1. the gas-phase abstraction AlH(CH3)2 + F → AlH(CH2)(CH3) + HF: PW6B95-D3(BJ)//ωB97X-D3(BJ) (remark: the same calculation in ωB97M-V missed its lab check on activation energies; the saddle lies below the separated products) enthalpy of activation at 298 K (doublet pathway, from separated reactants) -186.0 kJ mol⁻¹
2. gas-phase silylation reaction Mo(N(CH3)2)4 + Si2H6 → Mo(N(CH3)2)3(SiH3) + SiH3N(CH3)2: ωB97M-V//ωB97X-D3(BJ) (ωB97X-V for some structures) (remark: not checked against measurements) activation enthalpy at 298 K relative to the separated reactants on the triplet surface 100.2 kJ mol⁻¹
3. the gas-phase insertion SiH(CH3)3 + SiF2 → CH3SiH(CH3)SiF2CH3: PW6B95-D3(BJ)//ωB97X-D3(BJ) (remark: the same calculation in ωB97M-V missed its lab check on activation energies) enthalpy of the singlet transition state relative to the separated reactants at 298 K 116.3 kJ mol⁻¹
4. the gas-phase abstraction CrO2Cl2 + CH3 → CrO2Cl + CH3Cl: PBE0-D3(BJ)//ωB97X-D3(BJ) (remark: the same calculation in ωB97M-V missed its lab check on activation energies) enthalpy of activation at 298 K (doublet pathway, from separated reactants) -9.4 kJ mol⁻¹
5. the gas-phase oxidative addition Ru(CH2CHCHCH2)(CO)2 + CH3OH → RuH(CH2CHCHCH2)(CH3O)(CO)2: ωB97M-V//ωB97X-D3(BJ) (remark: this method missed its lab check on activation energies; part of the path wasn't followed, so the barrier may be higher) enthalpy of the singlet transition state relative to the separated reactants at 298 K 82.5 kJ mol⁻¹
6. the gas-phase oxidative addition Mo(CH2CHCHCH2)2 + CH3CH2I → Mo(CH2CHCHCH2)2(C2H5)I: PBE0-D3(BJ)//ωB97X-D3(BJ) (remark: the same calculation in ωB97M-V missed its lab check on activation energies; backside and radical paths weren't searched) enthalpy of the singlet transition state relative to the separated reactants at 298 K 11.1 kJ mol⁻¹
7. the gas-phase ligand exchange VOCl3 + SiH3N(CH3)2 → VO(N(CH3)2)Cl2 + SiH3Cl: CCSD(T)//ωB97X-D3(BJ) (remark: not checked against measurements; its basis overbinds saddles with such heavy atoms, so the barrier is probably too low) enthalpy of the singlet transition state relative to the separated reactants at 298 K 12.8 kJ mol⁻¹
8. homogeneous gas-phase protolytic reaction between Ta(CH3)3Cl2 and PH3 producing Ta(CH3)3(PH2)Cl and HCl: r2SCAN-D4//ωB97X-D3(BJ) (remark: the same calculation in ωB97M-V missed its lab check on activation energies; the saddle lies below the separated products) enthalpy of the singlet transition state relative to the separated reactants at 298 K 129.1 kJ mol⁻¹